Relaxed structures from a DFT study of these cases:
- an O vacancy with added H near the interface of Al2O3 on 4H-SiC(0001)
- an O vacancy near the interface of Al2O3 on 4H-SiC(0001)

They can include metastable forms and reference structures, such as a clean host or a free molecule. Learned potentials proposed many of the starting structures, and made any amorphous part.

A periodic cell (Al50C75H5O80Si75, net moment 1 μB), relaxed in r2SCAN:
285
Lattice="11.0974 0 0 -0.4268 11.0892 0 0.2194 0.2714 24.2736" pbc="T T T"
C 8.174 0.768 0.125
C 10.321 3.051 0.2
C 7.31 3.72 0.213
C 4.282 4.418 0.165
C 6.486 6.63 0.229
C 0.433 8.184 0.218
C 5.584 9.596 0.201
C 0.053 0.031 0.282
C 5.173 1.485 0.308
C 2.229 2.298 0.321
C 3.424 7.486 0.269
C 8.666 8.879 0.267
C 2.585 10.43 0.333
C 1.289 5.205 0.37
C 9.459 5.95 0.428
Si 6.481 0.236 0.802
Si 0.469 1.801 0.818
Si 8.603 2.492 0.779
Si 5.601 3.241 0.826
Si 4.736 6.161 0.754
Si 6.887 8.37 0.803
Si 7.73 5.42 0.898
Si 1.699 6.987 0.857
Si 3.916 9.175 0.911
Si 0.879 9.861 0.909
Si 8.995 10.649 0.855
Si 3.488 1.035 0.969
Si 2.64 4.016 0.971
Si 10.705 4.707 1.043
Si 9.913 7.67 0.987
C 6.47 0.267 2.727
C 0.497 1.763 2.742
C 8.604 2.491 2.72
C 5.604 3.238 2.744
C 4.737 6.195 2.704
C 6.906 8.405 2.724
C 3.477 1.03 2.824
C 2.62 3.988 2.829
C 7.735 5.44 2.788
C 1.753 6.934 2.773
C 9.884 7.673 2.846
C 3.894 9.166 2.789
C 0.913 9.889 2.797
C 9.021 10.632 2.758
C 10.721 4.706 2.877
Si 1.761 0.526 3.407
Si 9.877 1.27 3.374
Si 6.895 1.999 3.354
Si 3.916 2.756 3.423
Si 0.915 3.471 3.438
Si 9.001 4.203 3.422
Si 6.02 4.965 3.378
Si 3.049 5.723 3.402
Si 8.164 7.171 3.403
Si 5.187 7.913 3.36
Si 2.19 8.656 3.412
Si 10.3 9.406 3.418
Si 7.316 10.131 3.374
Si 4.344 10.879 3.406
Si 0.065 6.444 3.453
C 1.768 0.526 5.306
C 9.884 1.272 5.286
C 6.893 2.002 5.271
C 3.912 2.747 5.314
C 0.922 3.475 5.326
C 9.018 4.217 5.313
C 6.03 4.966 5.285
C 3.053 5.708 5.306
C 0.068 6.439 5.335
C 8.169 7.178 5.299
C 5.186 7.915 5.275
C 2.197 8.654 5.309
C 10.307 9.405 5.308
C 7.319 10.132 5.279
C 4.334 10.876 5.3
Si 6.47 0.277 5.9
Si 3.479 1.019 5.919
Si 0.492 1.753 5.933
Si 8.595 2.495 5.912
Si 5.623 3.241 5.91
Si 2.631 3.978 5.931
Si 10.732 4.71 5.937
Si 7.739 5.456 5.916
Si 4.76 6.197 5.919
Si 1.775 6.931 5.941
Si 9.877 7.678 5.924
Si 6.89 8.409 5.909
Si 3.907 9.146 5.915
Si 0.919 9.887 5.926
Si 9.025 10.634 5.907
C 6.467 0.274 7.792
C 3.484 1.018 7.814
C 0.5 1.752 7.827
C 8.595 2.5 7.807
C 5.63 3.244 7.807
C 2.634 3.973 7.826
C 10.737 4.711 7.828
C 7.754 5.462 7.804
C 4.765 6.197 7.817
C 1.777 6.924 7.831
C 9.882 7.681 7.805
C 6.891 8.408 7.801
C 3.905 9.148 7.816
C 0.926 9.879 7.818
C 9.03 10.634 7.796
Si 8.171 0.77 8.408
Si 5.198 1.516 8.413
Si 10.304 2.98 8.44
Si 7.333 3.755 8.446
Si 4.346 4.47 8.44
Si 9.458 5.964 8.442
Si 8.596 8.909 8.431
Si 5.617 9.634 8.431
Si 2.627 10.384 8.447
Si 10.744 11.107 8.436
Si 2.213 2.249 8.453
Si 1.351 5.198 8.457
Si 6.478 6.682 8.451
Si 3.482 7.422 8.455
Si 0.49 8.151 8.451
C 8.164 0.773 10.299
C 5.207 1.527 10.304
C 10.294 2.97 10.333
C 4.35 4.462 10.344
C 9.477 5.983 10.319
C 6.486 6.678 10.344
C 8.59 8.92 10.313
C 5.61 9.626 10.335
C 10.749 11.093 10.328
C 2.229 2.248 10.384
C 7.342 3.779 10.368
C 1.356 5.181 10.366
C 3.475 7.419 10.363
C 0.496 8.137 10.351
C 2.627 10.392 10.361
Si 6.463 0.264 10.874
Si 0.494 1.738 10.917
Si 8.571 2.492 10.899
Si 5.649 3.251 10.921
Si 10.719 4.716 10.944
Si 3.907 9.144 10.944
Si 9.017 10.638 10.899
Si 3.525 1.021 10.953
Si 2.648 3.98 10.958
Si 7.811 5.521 11.033
Si 4.784 6.196 10.954
Si 1.765 6.898 10.971
Si 9.867 7.708 10.972
Si 6.893 8.399 10.982
Si 0.919 9.85 10.962
H 6.375 0.266 12.399
H 0.508 1.693 12.395
H 4.753 6.166 12.447
O 10.636 4.697 12.532
O 9.037 10.748 12.535
O 3.751 1.071 12.643
O 8.404 2.423 12.557
O 5.635 3.175 12.605
O 2.796 4.006 12.647
O 1.804 6.846 12.644
O 9.725 7.909 12.628
O 6.901 8.28 12.583
O 3.84 9.247 12.586
O 0.874 9.645 12.609
O 8.042 5.677 12.674
Al 4.039 2.97 13.605
Al 8.096 7.449 13.573
Al 3.962 10.706 13.558
Al 9.517 1.113 13.714
Al 9.381 4.247 13.672
Al 10.09 9.472 13.711
Al 6.931 2.523 13.833
Al 1.818 8.411 13.751
Al 2.524 5.441 13.949
O 10.282 2.688 14.134
O 10.435 11.17 14.39
O 7.861 1.046 14.528
O 7.778 3.858 14.618
O 8.623 8.955 14.616
O 2.59 10.105 14.59
O 5.157 2.038 14.674
O 2.02 1.733 14.812
O 3.93 4.454 14.753
O 2.795 7.108 14.755
O 0.343 8.741 14.813
Al 1.028 11.13 14.903
Al 0.679 2.849 15.046
O 1.242 4.592 14.97
O 9.766 5.354 15.048
O 5.089 10.458 15.02
O 7.57 6.86 15.233
Al 6.61 11.206 15.742
Al 7.917 5.208 15.776
Al 0.125 5.546 16.01
Al 3.806 9.625 16.088
Al 8.093 8.425 16.234
Al 4.704 1.484 16.29
Al 4.428 4.46 16.456
Al 2.804 7.204 16.523
O 10.965 2.431 16.619
O 0.558 10.756 16.622
O 6.231 4.416 16.737
O 0.951 6.935 16.677
Al 0.322 8.653 16.661
O 4.507 8.039 16.831
O 2.278 8.93 16.828
O 6.38 1.415 16.866
O 7.295 10.048 16.867
O 3.443 11.169 16.933
O 4.018 2.852 17.187
O 9.65 8.493 17.164
O 8.893 5.128 17.317
O 3.233 5.585 17.287
Al 0.235 1.03 17.63
O 0.335 4.738 17.645
Al 6.847 2.974 17.698
Al 10.024 3.61 17.741
O 7.254 7.473 17.713
Al 1.914 10.507 17.839
O 8.531 2.649 18.035
Al 5.598 7.822 18.244
O 1.872 1.146 18.391
Al 1.855 5.218 18.447
Al 8.643 6.548 18.372
O 0.561 9.12 18.601
O 9.658 11.239 18.552
Al 3.284 2.182 18.684
Al 7.087 10.346 18.678
O 5.511 9.53 18.889
Al 9.881 9.146 19.014
O 10.625 2.619 19.182
O 2.336 3.616 19.239
O 6.2 3.518 19.329
O 2.721 10.01 19.284
O 4.692 1.234 19.399
Al 9.126 1.479 19.391
O 9.828 7.292 19.432
O 7.389 0.845 19.514
O 5.346 6.497 19.536
O 8.148 9.32 19.599
O 1.675 6.504 19.681
Al 4.293 10.53 19.731
O 8.145 5.543 19.753
Al 1.786 8.47 19.825
Al 6.481 5.164 19.956
Al 0.946 2.913 20.143
Al 5.906 2.142 20.464
O 3.384 8.182 20.601
Al 9.442 6.315 20.928
O 10.165 9.727 20.938
O 1.295 1.48 21.114
O 0.596 4.294 21.145
Al 4.399 6.937 21.098
O 9.566 1.196 21.198
Al 1.484 5.883 21.443
Al 8.488 9.184 21.405
Al 11.085 0.301 21.492
O 4.536 2.757 21.523
O 1.353 9.108 21.498
O 4.546 10.318 21.468
O 3.385 5.527 21.62
O 8.253 7.402 21.676
O 7.218 2.358 21.786
O 6.457 5.168 21.785
O 11.007 6.892 21.766
O 5.725 7.882 21.887
Al 2.981 1.363 21.987
O 9.225 4.72 22.025
O 7.265 10.366 21.979
Al 3.007 9.384 22.057
Al 8.232 0.952 22.382
Al 7.646 3.967 22.519
Al -0.016 8.598 22.542
Al 5.758 9.593 22.513
Al 3.953 4.087 22.581
Al 6.889 6.787 22.573
Al 10.819 4.232 22.724
O 2.689 2.759 23.126
O 3.5 8.044 23.115
O 9.321 9.071 23.123
O 2.728 10.93 23.089
O -0.116 11.168 23.14
O 1.223 5.239 23.216
H 5.346 1.749 23.487
H 9.732 6.288 23.615

A periodic cell (Al50C75H5O80Si75, charge +2, net moment 1 μB), relaxed in r2SCAN:
285
Lattice="11.0974 0 0 -0.4268 11.0892 0 0.2194 0.2714 24.2736" pbc="T T T"
C 8.175 0.778 0.114
C 10.319 3.058 0.21
C 7.308 3.728 0.2
C 4.274 4.424 0.164
C 6.475 6.639 0.213
C 0.426 8.185 0.199
C 8.671 8.893 0.245
C 5.576 9.614 0.17
C 0.05 0.076 0.265
C 5.171 1.502 0.302
C 3.414 7.505 0.262
C 2.571 10.47 0.267
C 2.208 2.324 0.359
C 1.279 5.213 0.355
C 9.453 5.956 0.415
Si 6.483 0.245 0.798
Si 8.602 2.499 0.784
Si 5.608 3.252 0.834
Si 4.738 6.169 0.761
Si 6.885 8.377 0.782
Si 0.459 1.824 0.879
Si 7.724 5.427 0.893
Si 1.698 6.992 0.865
Si 3.923 9.19 0.9
Si 0.871 9.865 0.882
Si 8.992 10.655 0.851
Si 3.493 1.057 0.977
Si 2.642 4.037 0.997
Si 10.698 4.713 1.046
Si 9.907 7.671 0.982
C 6.469 0.28 2.715
C 8.601 2.504 2.715
C 5.602 3.253 2.74
C 4.733 6.21 2.697
C 6.906 8.421 2.702
C 9.026 10.65 2.745
C 3.473 1.042 2.817
C 0.493 1.785 2.769
C 2.617 4.008 2.839
C 7.731 5.453 2.778
C 1.749 6.947 2.767
C 9.881 7.686 2.832
C 3.888 9.187 2.768
C 0.913 9.908 2.764
C 10.718 4.721 2.874
Si 1.759 0.54 3.414
Si 9.872 1.285 3.387
Si 6.896 2.011 3.358
Si 3.917 2.771 3.431
Si 8.998 4.216 3.426
Si 6.021 4.977 3.383
Si 3.049 5.74 3.416
Si 8.161 7.183 3.4
Si 5.189 7.928 3.355
Si 2.189 8.67 3.407
Si 10.3 9.418 3.413
Si 7.319 10.142 3.369
Si 4.348 10.893 3.408
Si 0.912 3.492 3.458
Si 0.06 6.456 3.457
C 1.768 0.537 5.303
C 9.881 1.284 5.286
C 6.892 2.015 5.265
C 3.911 2.759 5.312
C 0.921 3.491 5.332
C 9.016 4.23 5.309
C 6.028 4.98 5.28
C 3.052 5.724 5.307
C 0.066 6.453 5.33
C 8.168 7.192 5.289
C 5.185 7.93 5.262
C 2.196 8.668 5.296
C 10.309 9.419 5.296
C 7.32 10.144 5.267
C 4.335 10.889 5.292
Si 6.471 0.289 5.901
Si 3.479 1.03 5.924
Si 0.49 1.766 5.938
Si 8.593 2.509 5.917
Si 5.623 3.254 5.914
Si 2.629 3.993 5.939
Si 10.728 4.725 5.944
Si 7.739 5.471 5.918
Si 4.76 6.213 5.922
Si 1.772 6.947 5.944
Si 9.876 7.692 5.924
Si 6.889 8.423 5.908
Si 3.906 9.161 5.915
Si 0.918 9.9 5.929
Si 9.025 10.647 5.909
C 6.469 0.284 7.786
C 3.485 1.028 7.81
C 0.502 1.762 7.825
C 8.597 2.511 7.803
C 5.632 3.256 7.803
C 2.636 3.985 7.825
C 10.737 4.723 7.827
C 7.755 5.475 7.799
C 4.766 6.21 7.812
C 1.777 6.936 7.828
C 9.883 7.693 7.8
C 6.892 8.419 7.794
C 3.906 9.159 7.809
C 0.927 9.889 7.814
C 9.031 10.644 7.791
Si 8.172 0.781 8.408
Si 5.2 1.527 8.413
Si 10.306 2.991 8.442
Si 7.336 3.767 8.445
Si 4.347 4.483 8.44
Si 9.459 5.976 8.444
Si 8.596 8.919 8.43
Si 5.617 9.645 8.43
Si 2.627 10.395 8.449
Si 10.745 11.118 8.437
Si 2.214 2.259 8.455
Si 1.351 5.21 8.458
Si 6.478 6.694 8.45
Si 3.483 7.434 8.455
Si 0.49 8.163 8.453
C 8.166 0.782 10.295
C 5.21 1.536 10.3
C 10.298 2.978 10.331
C 4.353 4.472 10.339
C 9.479 5.992 10.318
C 6.488 6.687 10.339
C 8.59 8.928 10.308
C 5.611 9.636 10.331
C 10.752 11.101 10.326
C 2.232 2.256 10.38
C 7.348 3.789 10.36
C 1.358 5.189 10.361
C 3.476 7.428 10.359
C 0.497 8.148 10.351
C 2.629 10.402 10.359
Si 6.466 0.273 10.873
Si 0.498 1.746 10.917
Si 8.575 2.5 10.896
Si 5.656 3.261 10.909
Si 10.721 4.724 10.944
Si 3.909 9.152 10.943
Si 9.019 10.644 10.894
Si 3.528 1.031 10.953
Si 2.651 3.988 10.953
Si 7.812 5.529 11.031
Si 4.787 6.206 10.953
Si 1.767 6.905 10.966
Si 9.868 7.715 10.97
Si 6.893 8.407 10.981
Si 0.923 9.86 10.965
H 6.38 0.276 12.397
H 0.517 1.695 12.395
H 4.755 6.175 12.444
O 10.64 4.701 12.532
O 9.04 10.748 12.53
O 3.753 1.081 12.645
O 8.412 2.433 12.554
O 5.654 3.19 12.591
O 2.805 4.008 12.641
O 1.803 6.845 12.637
O 9.724 7.912 12.626
O 6.898 8.286 12.581
O 3.84 9.252 12.586
O 0.884 9.657 12.615
O 8.037 5.683 12.671
Al 4.079 2.996 13.581
Al 8.088 7.439 13.562
Al 3.95 10.71 13.554
Al 9.52 1.104 13.71
Al 9.393 4.225 13.668
Al 1.819 8.397 13.739
Al 10.074 9.466 13.704
Al 6.942 2.521 13.823
Al 2.524 5.429 13.94
O 10.294 2.673 14.127
O 10.413 11.151 14.407
O 7.869 1.043 14.526
O 7.787 3.848 14.622
O 8.613 8.949 14.613
O 2.599 10.084 14.609
O 5.185 2.055 14.659
O 3.946 4.459 14.738
O 2.786 7.095 14.751
O 0.348 8.74 14.809
O 2.003 1.675 14.858
Al 1.009 11.077 14.897
Al 0.682 2.816 15.049
O 1.256 4.56 14.975
O 5.066 10.506 15.046
O 9.775 5.332 15.053
O 7.582 6.846 15.234
Al 6.63 11.197 15.738
Al 7.952 5.197 15.765
Al 0.138 5.513 16.007
Al 3.792 9.616 16.088
Al 4.721 1.431 16.241
Al 8.094 8.403 16.222
Al 4.444 4.44 16.434
Al 2.805 7.182 16.512
O 10.929 2.405 16.62
Al 0.317 8.625 16.648
O 0.54 10.7 16.627
O 0.952 6.91 16.68
O 6.236 4.405 16.764
O 4.511 8.025 16.806
O 6.384 1.391 16.881
O 2.282 8.906 16.861
O 7.292 10.029 16.869
O 3.447 11.15 16.984
O 4.036 2.814 17.134
O 9.645 8.465 17.165
O 8.902 5.099 17.327
O 3.246 5.563 17.279
Al 0.202 0.982 17.589
O 0.347 4.701 17.648
Al 6.838 2.959 17.697
O 7.26 7.453 17.709
Al 10.028 3.584 17.755
Al 1.892 10.474 17.85
O 8.518 2.645 18.096
Al 5.602 7.788 18.202
O 1.835 1.128 18.367
Al 1.872 5.183 18.424
Al 8.64 6.521 18.363
O 9.623 11.217 18.541
Al 3.272 2.142 18.581
O 0.546 9.086 18.611
Al 7.084 10.326 18.668
O 5.507 9.492 18.878
Al 9.864 9.114 18.99
O 10.643 2.583 19.206
O 2.379 3.576 19.216
O 2.666 10.017 19.342
Al 9.127 1.464 19.401
O 6.146 3.466 19.353
O 9.81 7.271 19.439
O 7.344 0.825 19.547
O 4.586 1.195 19.463
O 5.336 6.465 19.504
O 8.141 9.309 19.604
O 1.676 6.453 19.682
Al 4.28 10.478 19.672
O 8.119 5.532 19.758
Al 1.753 8.433 19.822
Al 6.461 5.125 19.93
Al 1.009 2.837 20.105
Al 5.916 2.046 20.442
O 3.358 8.143 20.599
Al 9.418 6.293 20.921
O 10.178 9.711 20.93
O 1.514 1.364 21.034
Al 4.405 6.898 21.042
O 9.613 1.17 21.2
O 0.663 4.18 21.176
Al 1.496 5.813 21.418
Al 8.493 9.187 21.396
O 4.49 10.339 21.437
Al 11.15 0.261 21.472
O 1.341 9.107 21.514
O 4.421 2.555 21.597
O 3.41 5.476 21.595
O 11.015 6.837 21.742
O 8.269 7.402 21.718
O 7.197 2.338 21.786
O 6.429 5.144 21.773
O 5.707 7.882 21.849
O 9.238 4.69 22.007
Al 3.006 9.331 22.029
O 7.256 10.365 21.965
Al 2.986 1.443 22.11
Al 8.252 0.945 22.372
Al 7.647 3.956 22.504
Al -0.018 8.513 22.52
Al 5.74 9.602 22.473
Al 3.943 4.068 22.598
Al 6.865 6.784 22.556
Al 10.829 4.195 22.719
O 2.736 10.96 23.037
O 0.386 0.358 23.134
O 3.499 8.043 23.121
O 9.366 9.153 23.109
O 2.602 2.817 23.169
O 1.225 5.245 23.215
H 5.365 1.766 23.482
H 9.724 6.276 23.602

A periodic cell (Al50C75H5O80Si75, net moment 1 μB), relaxed in r2SCAN:
285
Lattice="11.0974 0 0 -0.4268 11.0892 0 0.2194 0.2714 24.2736" pbc="T T T"
C 8.173 0.781 0.119
C 10.322 3.061 0.213
C 7.311 3.731 0.207
C 4.277 4.422 0.17
C 6.48 6.64 0.219
C 0.434 8.188 0.207
C 5.58 9.612 0.174
C 0.053 0.073 0.29
C 5.171 1.5 0.309
C 3.425 7.496 0.271
C 8.674 8.896 0.254
C 2.583 10.46 0.281
C 2.209 2.319 0.373
C 1.288 5.218 0.369
C 9.456 5.962 0.42
Si 6.48 0.249 0.8
Si 8.602 2.504 0.786
Si 5.604 3.254 0.836
Si 4.736 6.173 0.761
Si 6.887 8.384 0.785
Si 0.455 1.823 0.879
Si 7.726 5.433 0.897
Si 1.701 6.997 0.863
Si 3.919 9.19 0.896
Si 0.87 9.88 0.881
Si 8.995 10.666 0.851
Si 3.488 1.056 0.978
Si 2.635 4.038 0.998
Si 10.702 4.722 1.044
Si 9.91 7.681 0.985
C 6.469 0.281 2.719
C 8.6 2.507 2.719
C 5.603 3.253 2.744
C 4.736 6.21 2.702
C 6.906 8.423 2.707
C 9.023 10.651 2.749
C 3.474 1.043 2.822
C 0.492 1.788 2.773
C 2.619 4.009 2.843
C 7.731 5.457 2.783
C 1.751 6.951 2.77
C 9.881 7.689 2.837
C 3.891 9.188 2.771
C 0.916 9.909 2.771
C 10.719 4.725 2.874
Si 1.758 0.543 3.415
Si 9.87 1.288 3.388
Si 6.893 2.013 3.36
Si 3.915 2.773 3.432
Si 8.998 4.222 3.425
Si 6.019 4.98 3.385
Si 3.048 5.744 3.412
Si 8.16 7.189 3.404
Si 5.186 7.932 3.355
Si 2.189 8.676 3.408
Si 10.302 9.424 3.412
Si 7.316 10.147 3.373
Si 4.345 10.894 3.409
Si 0.912 3.496 3.456
Si 0.062 6.462 3.456
C 1.766 0.542 5.304
C 9.876 1.288 5.287
C 6.888 2.016 5.269
C 3.908 2.762 5.315
C 0.918 3.497 5.33
C 9.013 4.236 5.308
C 6.025 4.981 5.285
C 3.051 5.728 5.306
C 0.064 6.459 5.331
C 8.162 7.199 5.297
C 5.182 7.935 5.269
C 2.196 8.673 5.301
C 10.308 9.423 5.296
C 7.315 10.148 5.273
C 4.333 10.892 5.296
Si 6.466 0.291 5.912
Si 3.478 1.032 5.928
Si 0.486 1.77 5.933
Si 8.588 2.514 5.915
Si 5.62 3.253 5.92
Si 2.628 3.997 5.936
Si 10.726 4.73 5.94
Si 7.735 5.474 5.921
Si 4.758 6.216 5.924
Si 1.771 6.952 5.942
Si 9.873 7.698 5.925
Si 6.883 8.43 5.919
Si 3.906 9.167 5.924
Si 0.918 9.904 5.929
Si 9.021 10.647 5.907
C 6.463 0.287 7.8
C 3.481 1.032 7.814
C 0.494 1.769 7.817
C 8.589 2.521 7.796
C 5.625 3.256 7.811
C 2.631 3.992 7.821
C 10.731 4.729 7.822
C 7.748 5.482 7.804
C 4.762 6.215 7.815
C 1.772 6.943 7.825
C 9.877 7.699 7.803
C 6.88 8.43 7.811
C 3.902 9.168 7.823
C 0.923 9.896 7.815
C 9.025 10.645 7.784
Si 8.173 0.788 8.41
Si 5.196 1.525 8.439
Si 2.208 2.265 8.448
Si 10.297 2.996 8.435
Si 7.329 3.77 8.447
Si 4.343 4.486 8.441
Si 9.453 5.98 8.442
Si 8.589 8.927 8.434
Si 10.736 11.125 8.429
Si 1.345 5.216 8.453
Si 6.473 6.702 8.458
Si 3.478 7.44 8.456
Si 0.486 8.171 8.451
Si 5.608 9.658 8.475
Si 2.623 10.404 8.458
C 8.185 0.796 10.273
C 5.198 1.537 10.326
C 10.291 2.991 10.32
C 4.347 4.477 10.339
C 9.473 5.998 10.316
C 6.482 6.696 10.35
C 0.494 8.158 10.349
C 8.583 8.937 10.315
C 10.746 11.114 10.313
C 2.216 2.272 10.361
C 7.341 3.793 10.363
C 1.347 5.197 10.353
C 3.465 7.427 10.353
C 5.591 9.648 10.394
C 2.621 10.417 10.374
Si 0.489 1.758 10.904
Si 8.573 2.503 10.89
Si 5.646 3.259 10.918
Si 2.64 3.996 10.946
Si 10.714 4.728 10.939
Si 9.015 10.662 10.886
Si 6.482 0.302 10.987
Si 3.506 1.06 10.973
Si 7.806 5.532 11.032
Si 4.777 6.21 10.951
Si 1.758 6.906 10.965
Si 9.865 7.723 10.962
Si 6.884 8.42 11.002
Si 3.87 9.143 10.978
Si 0.909 9.88 10.957
H 0.508 1.708 12.381
H 4.74 6.184 12.443
O 10.632 4.689 12.527
O 9.06 10.755 12.525
O 8.434 2.471 12.558
O 5.638 3.199 12.597
O 2.784 4.019 12.63
O 1.802 6.84 12.633
O 9.741 7.905 12.619
O 6.911 8.281 12.604
O 3.611 9.144 12.637
O 0.847 9.693 12.606
H 5.442 11.115 12.617
O 3.62 1.17 12.665
O 8.041 5.681 12.674
Al 4.029 10.726 13.51
Al 4.036 2.937 13.56
Al 9.375 4.193 13.649
Al 8.122 7.44 13.564
Al 9.529 1.094 13.713
Al 1.963 8.455 13.667
Al 10.138 9.468 13.68
Al 6.923 2.503 13.809
Al 2.527 5.428 13.927
O 10.295 2.664 14.138
O 10.423 11.156 14.419
O 7.875 1.036 14.522
O 7.772 3.835 14.623
O 8.679 8.934 14.614
O 2.656 10.144 14.635
O 5.185 2.041 14.653
O 3.93 4.426 14.725
O 2.832 7.09 14.737
O 0.437 8.792 14.786
O 1.994 1.672 14.903
Al 1.028 11.057 14.896
O 1.254 4.557 14.97
O 9.77 5.311 15.041
Al 0.68 2.812 15.059
O 7.601 6.852 15.239
O 5.078 10.524 15.181
Al 7.959 5.193 15.751
Al 6.656 11.205 15.763
Al 0.136 5.511 15.991
Al 3.79 9.638 16.125
Al 4.741 1.379 16.226
Al 8.128 8.412 16.219
Al 4.437 4.412 16.413
Al 2.817 7.177 16.494
O 10.919 2.411 16.633
O 0.956 6.913 16.643
Al 0.343 8.633 16.615
O 0.541 10.69 16.638
O 6.229 4.41 16.767
O 4.508 8.02 16.831
O 6.4 1.4 16.895
O 2.286 8.902 16.875
O 7.35 10.04 16.88
O 4.051 2.786 17.118
O 3.427 11.162 17.052
O 9.677 8.466 17.164
O 8.905 5.105 17.32
O 3.245 5.549 17.265
Al 0.195 0.973 17.573
O 0.349 4.712 17.644
Al 6.831 2.968 17.7
O 7.273 7.463 17.712
Al 10.029 3.594 17.764
Al 1.875 10.464 17.882
O 8.513 2.663 18.106
Al 5.612 7.79 18.21
O 1.808 1.126 18.388
Al 1.883 5.173 18.42
Al 8.642 6.518 18.363
O 9.615 11.236 18.54
Al 3.275 2.113 18.554
O 0.562 9.088 18.629
Al 7.112 10.331 18.675
O 5.527 9.502 18.872
Al 9.882 9.1 18.996
O 10.63 2.615 19.227
O 2.388 3.561 19.197
Al 9.129 1.481 19.409
O 6.145 3.472 19.362
O 9.82 7.261 19.435
O 2.671 10.024 19.37
O 4.592 1.198 19.473
O 5.349 6.47 19.517
O 7.354 0.826 19.553
O 8.159 9.303 19.61
O 1.688 6.444 19.682
Al 4.293 10.481 19.672
O 8.128 5.527 19.757
Al 1.768 8.425 19.835
Al 6.468 5.128 19.941
Al 1.02 2.829 20.098
Al 5.91 2.054 20.455
O 3.378 8.141 20.594
Al 9.43 6.289 20.924
O 10.191 9.719 20.927
O 1.515 1.365 21.04
Al 4.417 6.901 21.066
O 9.613 1.176 21.204
O 0.682 4.175 21.175
Al 1.505 5.809 21.425
Al 8.511 9.188 21.406
O 4.513 10.333 21.433
Al 11.149 0.269 21.488
O 1.356 9.084 21.523
O 4.423 2.555 21.605
O 3.421 5.472 21.598
O 11.022 6.839 21.737
O 8.281 7.398 21.715
O 7.202 2.342 21.789
O 6.447 5.149 21.779
O 5.728 7.885 21.851
O 9.252 4.686 22.006
Al 3.02 9.335 22.036
O 7.27 10.365 21.968
Al 2.983 1.44 22.122
Al 8.257 0.948 22.383
Al 7.658 3.958 22.515
Al -0.002 8.509 22.541
Al 5.753 9.603 22.483
Al 3.937 4.064 22.613
Al 6.881 6.787 22.567
Al 10.847 4.19 22.724
O 2.753 10.958 23.029
O 0.388 0.347 23.139
O 3.516 8.034 23.113
O 9.374 9.145 23.11
O 2.601 2.817 23.171
O 1.231 5.247 23.213
H 5.364 1.764 23.489
H 9.726 6.28 23.606
